First-principles data

| crystal | space group | system | functional | remark | result |
|---|---|---|---|---|---|
| amorphous Ga₂O₃ | - | O atom (bonded to 3 Ga; 1.86 Å from the defect) at interstitial H (charge -1; as a hydroxyl; nearest metals Ga at 2.5 Å, Ga at 2.5 Å, Ga at 2.7 Å, Ga at 2.9 Å and Ga at 3.1 Å) | r2SCAN | not checked against measurements; a learned potential made the glass; metals trap two of the electrons; without the cell's charged background, about 0.2 eV higher per unit of positive charge; with the core hole its sign may differ | initial-state O 1s binding-energy shift (relative to its element's mean in the defect-free film) -0.38 eV; initial-state O 1s binding-energy shift (relative to the same atom without the defect) -0.20 eV |
| I atom transfer from adsorbed SiH₂I₂ to the Si-terminated Mo₅Si₃(110) surface, leaving SiH₂I* | - | - | harmonic transition-state theory on RPBE//rev-vdW-DF2 | the barrier may be too low, as DFT didn't follow the whole path; it probably has a faster way to split | log10 of the forward rate constant in s⁻¹ (200 °C) 8.4; log10 of the forward rate constant in s⁻¹ (300 °C) 9.2; log10 of the forward rate constant in s⁻¹ (400 °C) 9.7; log10 of the backward rate constant in s⁻¹ (300 °C, per site at unit coverages) -1.3; log10 of the reaction probability per collision from the gas (300 °C) -4.2 |
| Si | Fd3̄m | Ni substituting for Si at an undissociated screw dislocation, Burgers vector 1/2⟨110⟩, line along ⟨110⟩, core structure: glide set, reconstructed with a double period, one defect per 15.4 Å of line | HSE06 on r²SCAN geometries | not checked against measurements | most stable charge state (at the core, Fermi level at mid-gap) 0.00 e; most stable charge state (in the bulk, Fermi level at mid-gap) -1 e; transition level above the bulk valence band (+1/0, in the bulk) 0.12 eV; transition level above the bulk valence band (0/-1, in the bulk) 0.57 eV; transition level above the bulk valence band (-1/-2, in the bulk) 1.09 eV |
| Hf at a Σ = 13 (431)[1̄11] symmetric tilt GB in body-centred cubic Mo | - | one solute atom per 1.01 nm² | PBEsol | the same calculation in r2SCAN missed its lab check | segregation energy from a substitutional site in bulk Mo (negative if bound) (most stable site) -0.70 eV |
| Ir | Fm3̄m | cleavage fracture on a (111) plane decorated with W_Ir substitutional defects, 3.91 W per nm² or 1 per 4 primitive cells of the plane, neutral cell, cut between atomic planes 2.22 Å apart | r²SCAN+rVV10 on r²SCAN geometries | not checked against measurements | relaxed work of separation (both faces together) 6.16 J/m² |
| amorphous HfO2 with 6.7 F per nm² | - | surface Hf atom (bonded to 5 O and F, and to C of the adsorbate; 3.3 Å below the adsorbate-free surface's top heavy atom) beside intact adsorbed InMe3, coverage 0.84 per nm² | HSE06 ΔSCF on r²SCAN+rVV10 geometries | its lab check passed, but had no case like this; one small patch, and a learned potential made the glass; the surface is metastable, as it has a lower form; less sure for a transition metal in a compound | core-level Hf 4f7/2 binding-energy shift (relative to the substrate's own line) 0.78 eV |
| single Ag adatom at a triangular-microfacet step edge (B step) on the (0001) face of Ru | - | - | transition-state theory on PBEsol | the same calculation in r2SCAN+rVV10 missed its lab check on barriers; only a scale, as the barrier is under 3 kT | rate per path of hopping on the terrace (100 °C) 1e+11 s⁻¹; rate per path of hopping on the terrace (250 °C) 2e+11 s⁻¹; rate per path of hopping on the terrace (400 °C) 3e+11 s⁻¹ |
| reaction ZrI₄* + AlH₂* → AlH₂I* + ZrI₃* on Al-terminated D023-ZrAl₃(110) | - | - | rev-vdW-DF2 | this method puts whole depositions too far uphill | reaction energy (each species adsorbed separately) 0.03 eV |